DFT results

## tetragonal La2PdZn3Ge4 in P-4m2, no. 115
DFT-r2SCAN results
reflectivity (450 nm): 57 %
reflectivity (550 nm): 59 %
reflectivity (633 nm): 59 %
reflectivity (650 nm): 60 %

## rhombohedral CsK2Pt3P2 in R-3m, no. 166
r²SCAN+rVV10 results
reflectivity (450 nm): 29 %
reflectivity (550 nm): 41 %
reflectivity (633 nm): 40 %
reflectivity (650 nm): 41 %

## tetragonal Y2MgIr4Si3 in P-4m2, no. 115
DFT-r2SCAN results
reflectivity (450 nm): 54 %
reflectivity (550 nm): 46 %
reflectivity (633 nm): 50 %
reflectivity (650 nm): 50 %

## orthorhombic Sr2Pt8P in Amm2, no. 38
DFT-r2SCAN results
reflectivity (450 nm): 54 %
reflectivity (550 nm): 60 %
reflectivity (633 nm): 61 %
reflectivity (650 nm): 62 %

## trigonal ErAl2Ge2 in P-3m1, no. 164
DFT-r2SCAN results
reflectivity (450 nm): 45 %
reflectivity (550 nm): 44 %
reflectivity (633 nm): 45 %
reflectivity (650 nm): 45 %

## orthorhombic YCuGa2 in Cmcm, no. 63
DFT-r2SCAN results
reflectivity (450 nm): 51 %
reflectivity (550 nm): 59 %
reflectivity (633 nm): 56 %
reflectivity (650 nm): 56 %

## rhombohedral Mg2Pd3Al2 in R-3m, no. 166
DFT-r2SCAN results
reflectivity (450 nm): 57 %
reflectivity (550 nm): 67 %
reflectivity (633 nm): 74 %
reflectivity (650 nm): 74 %

## monoclinic Sc5NbN6 in C2/m, no. 12
DFT-r2SCAN results
reflectivity (450 nm): 21 %
reflectivity (550 nm): 12 %
reflectivity (633 nm): 10 %
reflectivity (650 nm): 13 %

## orthorhombic PdAu6In in Amm2, no. 38
DFT-r2SCAN results
reflectivity (450 nm): 53 %
reflectivity (550 nm): 64 %
reflectivity (633 nm): 70 %
reflectivity (650 nm): 72 %

## trigonal AgSb4Te7 in P-3m1, no. 164
r²SCAN+rVV10 results
reflectivity (450 nm): 70 %
reflectivity (550 nm): 65 %
reflectivity (633 nm): 64 %
reflectivity (650 nm): 63 %

## tetragonal HfPd2Au in P4/mmm, no. 123
DFT-r2SCAN results
reflectivity (450 nm): 48 %
reflectivity (550 nm): 45 %
reflectivity (633 nm): 47 %
reflectivity (650 nm): 47 %

## tetragonal HfPt7 in I4/mmm, no. 139
DFT-r2SCAN results
reflectivity (450 nm): 54 %
reflectivity (550 nm): 68 %
reflectivity (633 nm): 66 %
reflectivity (650 nm): 65 %

## monoclinic Hf3CuBi in C2/m, no. 12
DFT-r2SCAN results
reflectivity (450 nm): 47 %
reflectivity (550 nm): 49 %
reflectivity (633 nm): 53 %
reflectivity (650 nm): 53 %

## tetragonal Mg12PtIn3 in P4/mmm, no. 123
DFT-r2SCAN results
reflectivity (450 nm): 78 %
reflectivity (550 nm): 81 %
reflectivity (633 nm): 84 %
reflectivity (650 nm): 85 %

## orthorhombic La12AlSi5 in Immm, no. 71
DFT-r2SCAN results
reflectivity (450 nm): 52 %
reflectivity (550 nm): 56 %
reflectivity (633 nm): 57 %
reflectivity (650 nm): 57 %

## monoclinic Ag2Al in Cm, no. 8
DFT-r2SCAN results
reflectivity (450 nm): 65 %
reflectivity (550 nm): 68 %
reflectivity (633 nm): 66 %
reflectivity (650 nm): 66 %